Calculated properties

Be (0001) in P6$_{3}$/mmc, Be-terminated, with Be beneath by r2SCAN → work function 5.39 eV [measured: work function = 5.1 eV (single crystal, (0001) face, photoelectric)]